When a neutral Si-on-Ge antisite in Si6C5Ge in C222 (48-atom cell) is calculated with r2SCAN+D3(BJ), the theoretical widest gap near the Fermi level is 0.451 eV and the theoretical gap between filled and empty levels is 0.451 eV.

We ran DFT-HSE06 on the (010) surface of Pb4SSeTe2 in Cm (6.6 Å film) and found that its theoretical smallest direct gap is 1.107 eV.